Simulation summary

| compound | symmetry | theory | magnetic moment per atom [μB/atom] |
|---|---|---|---|
| Li₅ON | R3̄m, rhombohedral | r²SCAN | 0.00 |
| Mn₃Sb₂Te | Cmcm, orthorhombic | r²SCAN | 2.05 |
| Ruddlesden–Popper potassium tetrafluoronickelate | - | r²SCAN+rVV10 | 0.00 |
| Cr₄K₃F₁₂ | P2/c, monoclinic | r²SCAN+U+rVV10 | 0.79 |
| RuCoBa₂O₆ | P6₃mc, hexagonal | r²SCAN | 0.00 |
| V7B6S6 | R-3 | PBE | 0.10 |
| SbSeBr | Pnma | r²SCAN+rVV10 | 0.00 |
| lutetium(III) bromide | R3̄c, rhombohedral | r²SCAN+rVV10 | 0.00 |
| Tl2MnCl5 | P4/mmm | r²SCAN+U+rVV10 | 0.00 |
| RuCdCs₂Te₄ | I4̄2m, tetragonal | r²SCAN+rVV10 | 0.00 |
| Fe₃Ni₆Ge₃O₁₆ | C2, monoclinic | r²SCAN | 0.57 |
| Au₂ScGd | Fm3̄m, cubic | r²SCAN | 0.00 |